Calculated properties

Compound & Space group & System & Theory & Result \\
\hline
Cu2InAlO4 & C2/m & -1% biaxial strain in the (001) plane & GGA-PBEsol & average volume per atom 11.6 Å³/atom \\
MgMn$_2$S$_4$ & Fd-3m & [110] axis strained uniaxially by -1.5% & LDA & average DOS within approximately ±0.4 eV of the Fermi level 0.659 states/eV per atom; spin polarization near the Fermi level -86.87 %; largest on-site spin moment 1.946 Bohr magnetons; E$_{strain}$ 0.954 meV/atom; uniaxial normal stress (compression negative) -1.224 GPa \\